Computed values

crystal	case	method	remark	lg(k/s⁻¹) for the reaction starting from the adsorbed state, 250 °C
amorphous SiO2 with 4.1 OH per nm²	reaction O-[C3H9Si]* + Hf(MeCp)2Me(OMe) → O-Hf(MeCp)2(OMe)* + [C3H9Si]Me (Hf(MeCp)2Me(OMe) = methoxo(methyl)bis(methylcyclopentadienyl)hafnium) at a full inhibitor layer of (dimethylamino)trimethylsilane (bound by SiMe3(NMe2) + H* → SiC3H9* + C2H7N; 2.8 per nm²), less one molecule per cell,, 1.45 nm² cell, gas at 10 Pa	transition-state theory on rev-vdW-DF2//r2SCAN+rVV10	not checked against measurements; an unconfirmed saddle; one patch of a glass that a learned potential made; the slab has a lower form; with estimated vibrations	-10.7
amorphous Si3N4 with 4.3 NH2 and 4.3 NH per nm²	reaction Mo(CO)6 → MoC6O6(NH2)* (in which the surface's Si-N bond parts, with what it took from the surface in brackets) at a full inhibitor layer of 2,2,6,6-tetramethyl-3,5-heptanedione (enol) (bound by Hthd + NH2* → C11H19O2* + NH3; 1.7 per nm²), 1.16 nm² cell, gas at 10 Pa	transition-state theory on HSE06-D3(BJ)//r2SCAN+rVV10	not checked against measurements; from a constrained structure, not a true saddle; its edge-sharing tetrahedra may be unusually reactive; one patch of a glass that a learned potential made; the slab has a lower form; with estimated vibrations	-32.6